First-principles data

amorphous HfO2 surface bearing 6.7 OH groups per nm², (cyclopentadienyl)tris(dimethylamido)hafnium adsorbed on a full inhibitor layer of 1-octanethiol (bound by OctSH + OH* → C8H17S* + H2O; 4.2 per nm²), 1.19 nm² supercell by transition-state theory on optB88-vdW//r2SCAN+rVV10 (remark: not checked against measurements; one patch of a glass that a learned potential made; with estimated vibrations) -> log10 of the rate coefficient for molecular desorption in s⁻¹ at 150 °C 8.7, log10 of the rate coefficient for molecular desorption in s⁻¹ at 250 °C 10.7, log10 of the rate coefficient for molecular desorption in s⁻¹ at 350 °C 12.1
clean TiN(100) surface, H2 adsorbed on a full inhibitor layer of trichloro(propyl)silane (bound by Si(nPr)Cl3 → SiC3H7Cl2* + Cl*; 1.7 per nm²), 1.78 nm² supercell by optB88-vdW//r2SCAN+rVV10 (remark: r2SCAN+rVV10 missed its lab check on layers' densities and losses) -> adsorption energy of the intact molecule, negative when bound -0.28 eV
clean (001) surface of C54-TiSi2, tetrakis(dimethylamido)hafnium adsorbed on a full inhibitor layer of ethanol (bound by EtOH → C2H5O* + H*; 5.1 per nm²), 1.57 nm² supercell by transition-state theory on optB88-vdW//r2SCAN+rVV10 (remark: not checked against measurements; the slab has a lower form; with estimated vibrations) -> log10 of the rate coefficient for molecular desorption in s⁻¹ at 150 °C 11.2, log10 of the rate coefficient for molecular desorption in s⁻¹ at 250 °C 12.7
amorphous SiO2 surface bearing 4.1 OH groups per nm², H2O adsorbed on a full inhibitor layer of octylphosphonic acid (bound by OctPO3H2 + OH* → PC8H18O3* + H2O; 4.1 per nm²), 1.45 nm² supercell, gas pressure 10 Pa by transition-state theory on optB88-vdW//r2SCAN+rVV10 (remark: r2SCAN+rVV10 missed its lab check on layers' densities and losses; one patch of a glass that a learned potential made; the reference surface relaxed to a lower form; the slab has a lower form) -> log10 θ_eq of the intact molecule at 250 °C, neglecting reactions -4.9
Si(110), with one H on each top Si atom, reaction Si-H* + RuO4 → Si-(RuO4·H)*, 1.25 nm² cell by HSE06-D3(BJ)//r2SCAN+rVV10 with a ωB97M-V cluster correction (remark: not checked against measurements) -> ΔE_r for forming the adsorbed products from the non-interacting reactants -4.20 eV
hydroxylated m-ZrO2(-111) slab carrying 4.5 bridging OH per nm², reaction Mo(cht)(CO)3 → Mo(cht)(CO)2* + CO (Mo(cht)(CO)3 = tricarbonyl(cycloheptatriene)molybdenum), 1.33 nm² supercell, gas pressure 10 Pa by transition-state theory on optB88-vdW//r2SCAN+rVV10 (remark: r2SCAN+rVV10 missed its lab check on sticking probabilities; a lower, reacted state exists; includes a rearrangement of the surface; the saddle may be that of another motion; with estimated vibrations) -> log10 of the net rate per site in s⁻¹ at 150 °C, ignoring competing reactions -11.8, log10 of the net rate per site in s⁻¹ at 250 °C, ignoring competing reactions -9.9, log10 of the net rate per site in s⁻¹ at 350 °C, ignoring competing reactions -8.6, log10 of the net rate per site in s⁻¹ at 450 °C, ignoring competing reactions -7.7
amorphous Al2O3 surface bearing 7.2 OH groups per nm², reaction O-H* + ZnEt2 → O-ZnEt* + C2H6 (ZnEt2 = diethylzinc) at a full inhibitor layer of aniline (bound by aniline + OH* → C6H6N* + H2O; 4.5 per nm²), 1.11 nm² supercell by optB88-vdW//r2SCAN+rVV10 (remark: not checked against measurements; one patch of a glass that a learned potential made; the slab has a lower form) -> transition-state energy relative to the separated reactants 1.51 eV, surface reaction barrier starting from the adsorbed state 2.10 eV, change in transition-state energy due to the inhibitor (inhibited − uninhibited, most favorable site on each) 2.14 eV, ΔE_r for forming the adsorbed products from the non-interacting reactants -1.10 eV, overall reaction energy, separated reactants to separated products -0.79 eV
bare Rh(111), HfCl4 adsorbed on a full inhibitor layer of butanethiol (bound by BuSH → C4H9S* + ½ H2; 7.0 per nm²), less one molecule per cell,, 0.99 nm² cell, gas at 10 Pa by transition-state theory on optB88-vdW//r2SCAN+rVV10 (remark: not checked against measurements; its electronic state is in doubt; r2SCAN+rVV10's magnetism here may be an artefact; the reference layer relaxed to a lower form; with estimated vibrations) -> log10 θ_eq of the intact molecule at 250 °C, neglecting reactions -8.5
bare Mo(110), reaction C2H5O* → C2H5* + O* at a full inhibitor layer of ethanol (bound by EtOH → C2H5O* + ½ H2; 5.9 per nm²), 1.54 nm² cell by r2SCAN+rVV10 (remark: the reference surface relaxed to a lower form; the top and products are at different molecules of the layer) -> Bader charge of the reacting Mo atom at the transition state 0.27 e, Bader charge of the reacting C atom at the transition state 0.07 e, Bader charge of the reacting O atom at the transition state -1.07 e
bare Ru(0001), reaction Ru(EtCp)2 → C14H17Ru* + H* (by C-H scission; Ru(EtCp)2 = bis(ethylcyclopentadienyl)ruthenium) at a full inhibitor layer of p-toluidine (bound by toluidine → C7H8N* + ½ H2; 1.9 per nm²), less one molecule per cell,, 1.57 nm² cell, gas at 10 Pa by transition-state theory on r2SCAN+rVV10 (remark: not checked against measurements; a higher saddle may lie on the way; with estimated vibrations) -> activation energy for reaction out of the adsorbed state from the Arrhenius equation at 250 °C 1.11 eV, log10 of the pre-exponential factor for the reaction from the adsorbed state in s⁻¹ at 250 °C 13.1, decadic logarithm of the rate coefficient in s⁻¹ for reaction out of the adsorbed state at 250 °C 2.4, common logarithm of the rate coefficient for the reverse process (per second) at 250 °C 4.8, log10 of the reactive sticking coefficient at 250 °C 0.0
clean tungsten (110) surface, trimethylaluminium adsorbed on a full inhibitor layer of butanethiol (bound by BuSH → C4H9S* + ½ H2; 6.1 per nm²), less one molecule per cell,, 1.48 nm² supercell by transition-state theory on rev-vdW-DF2//r2SCAN+rVV10 (remark: not checked against measurements; the reference layer relaxed to a lower form; with estimated vibrations) -> log10 of the rate coefficient for molecular desorption in s⁻¹ at 150 °C 12.7
clean copper (111) surface, dicarbonyl(cyclopentadienyl)cobalt adsorbed on a full inhibitor layer of aniline (bound by aniline → C6H6N* + ½ H2; 5.4 per nm²), 1.48 nm² supercell, gas pressure 10 Pa by transition-state theory on rev-vdW-DF2//r2SCAN+rVV10 (remark: not checked against measurements; with estimated vibrations) -> log10 θ_eq of the intact molecule at 250 °C, neglecting reactions -10.6
amorphous RuO2 film on Ru(0001) bearing 3.8 OH/nm² (model of the native oxide on Ru), reaction AlMe3 → C3H8Al* + H* (by C-H scission; AlMe3 = trimethylaluminium), 1.57 nm² supercell by RPBE//r2SCAN+rVV10 (remark: not checked against measurements; a structure isn't fully relaxed; its electronic state is in doubt; one patch of a glass that a learned potential made; other bonds change too; the reference surface relaxed to a lower form) -> ΔE_r for forming the adsorbed products from the non-interacting reactants 0.18 eV
amorphous Si3N4 surface with 4.3 NH2 nm⁻² and 4.3 NH nm⁻², reaction C8H18O3P* + H* → C8H18 + HO3P* at a full inhibitor layer of octylphosphonic acid (bound by OctPO3H2 + NH2* → PC8H18O3* + NH3; 4.3 per nm²), 1.16 nm² supercell by optB88-vdW//r2SCAN+rVV10 (remark: r2SCAN+rVV10 missed its lab check on layers' densities and losses; its edge-sharing tetrahedra may be unusually reactive; one patch of a glass that a learned potential made; other bonds change too; the slab has a lower form) -> energy of reaction to the adsorbed products 2.41 eV, energy change of reaction, with the gaseous product released from the surface 3.38 eV, E_des of the gaseous product 0.97 eV
2×1-reconstructed Ge(100) with both atoms of each dimer terminated by one H apiece, reaction HfCl4 → HfCl3* + Cl*, 1.28 nm² supercell, gas pressure 10 Pa by transition-state theory on rev-vdW-DF2//r2SCAN+rVV10 (remark: this method missed its lab check on sticking probabilities; with estimated vibrations) -> decadic logarithm of the rate coefficient in s⁻¹ for reaction out of the adsorbed state at 250 °C -2.7
hydroxylated wurtzite ZnO(0001), with 5.6 bridging OH per nm², reaction Hf(NMe2)4 → Hf(NMe2)3* + NMe2* (Hf(NMe2)4 = tetrakis(dimethylamido)hafnium) at a full inhibitor layer of (dimethylamino)trimethylsilane (bound by SiMe3(NMe2) + H* → SiC3H9* + C2H7N; 2.8 per nm²), less one molecule per cell,, 1.44 nm² cell, gas at 10 Pa by transition-state theory on optB88-vdW//r2SCAN+rVV10 (remark: not checked against measurements; a lower path may exist; a surface atom is drawn up, over an unknown barrier; from a constrained structure, not a true saddle; the polar slab has an unscreened field; the top may be a constrained point on the way into the layer; with estimated vibrations) -> decadic logarithm of the rate coefficient in s⁻¹ for reaction out of the adsorbed state at 250 °C -0.7
clean TiC(100) surface, reaction HfCp(NMe2)3 → Hf(C5H5)(NMe2)2* + NMe2* (HfCp(NMe2)3 = (cyclopentadienyl)tris(dimethylamido)hafnium), 1.21 nm² supercell by optB88-vdW//r2SCAN+rVV10 (remark: r2SCAN+rVV10 missed its lab check on barriers; a higher saddle may lie on the way; crowded by its periodic images; the saddle covers only part of the step; the saddle may be that of another motion) -> surface reaction barrier starting from the adsorbed state 0.47 eV, transition-state energy relative to the separated reactants -1.14 eV
bare Pt(111), reaction HfCl4 → HfCl3* + Cl* at a full inhibitor layer of pyridine (bound by pyridine → C5H4N* + ½ H2; 4.2 per nm²), less one molecule per cell,, 1.67 nm² cell, gas at 10 Pa by transition-state theory on r2SCAN+rVV10 (remark: not checked against measurements; from a constrained structure, not a true saddle; the inhibitors move aside, over an unknown barrier; the product can fall back, so it assumes a further step that takes 1 s; the top may be a constrained point on the way into the layer; with estimated vibrations) -> log10 of the net rate per site in s⁻¹ at 150 °C, ignoring competing reactions 4.1, log10 of the net rate per site in s⁻¹ at 250 °C, ignoring competing reactions 2.1, log10 of the net rate per site in s⁻¹ at 350 °C, ignoring competing reactions -0.2
(2×1)-reconstructed Si0.5Ge0.5(100) with each dimer atom capped by one H, reaction Ge-H* + HfCp(NMe2)3 → Ge-Hf(C5H5)(NMe2)2* + HNMe2 (HfCp(NMe2)3 = (cyclopentadienyl)tris(dimethylamido)hafnium), 1.22 nm² supercell, gas pressure 10 Pa by transition-state theory on rev-vdW-DF2//r2SCAN+rVV10 (remark: this method missed its lab check on sticking probabilities; one random arrangement of the alloy) -> log10 of the net rate per site in s⁻¹ at 150 °C, ignoring competing reactions 1.1, log10 of the net rate per site in s⁻¹ at 250 °C, ignoring competing reactions 0.4, log10 of the net rate per site in s⁻¹ at 350 °C, ignoring competing reactions 0.0, log10 of the net rate per site in s⁻¹ at 450 °C, ignoring competing reactions -0.3